Ga4Se7S in P1 | r2SCAN | enthalpy of formation -0.52 eV atom⁻¹
BaTiNb2O8 (barium titanium niobium oxide) in P-3m1, no. 164, -1.5% uniaxial strain parallel to [11-20] | PBEsol | elastic strain energy 0.971 meV/atom | uniaxial stress σ (positive in tension) -1.227 GPa
HfTi2C2N in P3m1, no. 156 | PBEsol | electrical resistivity at 300 K 12.3 micro-ohm cm
CdZn2Se3 (cadmium zinc selenide) in Imm2, no. 44 | optB86b-vdW | mean atomic volume 24.9 Å^3/atom
Ti2Pt2NiCuAl2 in P-4m2, no. 115 | PET-OMat-S (machine-learned potential) | mean atomic volume 14.4 Å^3/atom
ordered In0.2Ga0.4Al0.4N in R3m, no. 160 | r2SCAN | mean atomic volume 11.8 Å^3/atom
ordered Sr0.75Ba0.25S in Pm-3m, no. 221 | HSE06+BSE | refractive index n at 589 nm with electron-hole interaction 2.380
ordered Mg0.2Zn0.8Se0.8Te0.2 in Cm, no. 8 | LDA | calculated band gap 1.12 eV
HgAuBi2As2 (mercury gold bismuth arsenide) in Pm, no. 6 | optB86b-vdW (remark: doubtful) | density of electronic states g(E) within roughly 0.2 eV on either side of the Fermi level 0.370 states/eV per atom
LaZr2Ga2 in Fmmm | PET-OMAD-S (machine-learned potential) | highest zone-center phonon frequency of the computed cell 214.3 cm^-1
intermetallic TiTaMnNi in F-43m, no. 216, -1% biaxial strain parallel to (001) | r2SCAN | lowest optical phonon frequency at Γ (imaginary shown as negative) 172.8 cm^-1
LiAlS2 (lithium aluminum disulfide) in I-42d, no. 122 | rVV10 | mean atomic volume 19.9 Å^3/atom
Ga2AlN2As in Cm | PBEsol | lowest optical phonon frequency at Γ (imaginary shown as negative) 96.85 cm^-1
wurtzite beryllium oxide in P63mc, no. 186 | PET-OMAD-S (machine-learned potential) | mean κ_lat (T = 300 K) 336.3 W/m-K | κ_lat ⊥ c at 300 K 334.3 W/m-K | c-axis phonon thermal conductivity κph at T = 300 K 340.2 W/m-K | isotropic average of the lattice thermal conductivity tensor at 300 K in the absence of isotopic disorder 343.0 W/m-K; vs expt.: thermal conductivity = 250 W/(m K) (substrate), thermal conductivity = 370 W/(m K) (bromellite, in the basal plane), thermal conductivity = 250 W/(m K) (wurtzite, ceramic)
intermetallic VNb2 in I4/mmm, no. 139, lattice fixed to that of VMo2 | BEEF-vdW | lowest optical phonon frequency at Γ (imaginary shown as negative) 193.5 cm^-1
MoIr3 in P63/mmc, +1.5% biaxial strain in the (0001) plane, other dimensions held | r2SCAN | density of electronic states g(E) within roughly 0.2 eV on either side of the Fermi level 0.604 states/eV per atom | elastic strain energy 16.26 meV/atom | mean biaxial stress (tension positive) 11.65 GPa
MnP-type vanadium monosulfide, +1% biaxial (001) strain at constant perpendicular cell length | r2SCAN | lowest optical phonon frequency at Γ (imaginary shown as negative) 90.22 cm^-1
Cs3TlF4 (cesium thallium fluoride) in R3m, no. 160, +2% biaxial strain parallel to (0001) | PET-MAD-S 1.6 (machine-learned potential) (remark: without LO-TO splitting) | highest-frequency Γ mode without LO–TO splitting 221 cm^-1
SrGe3Si in I4mm, no. 107 | r2SCAN | mean atomic volume 21.7 Å^3/atom
Cd6Se2TeS3 in P1, no. 1 | Stillinger-Weber (force field) | lowest optical phonon frequency at Γ (imaginary shown as negative) 77.48 cm^-1
SnSiGe2 in Pm | LDA (remark: doubtful: it includes the strain energy of another functional's geometry) | energy of mixing ΔE_mix (reference states: SnGe3 and SnSi3, both in space group R3m) 3.502 meV/atom
ZrInSe (zirconium indium selenide) in P4/nmm, no. 129 | PBEsol | c-axis resistivity scaling figure of merit (ρ0λ) 40.38 10⁻¹⁶ Ω m²
Ag2HgGeS3Te in Cm, no. 8, +3% biaxial (001) strain at constant perpendicular cell length | optPBE-vdW | lowest optical phonon frequency at Γ (imaginary shown as negative) 16.61 cm^-1
CaAl2Se3S in Ccc2, no. 37 | HSE06 (remark: doubtful: it includes the strain energy of another functional's geometry) | energy of mixing ΔE_mix (reference states: CaAl2Se4 and CaAl2S4, both in space group Cccm) 7.263 meV/atom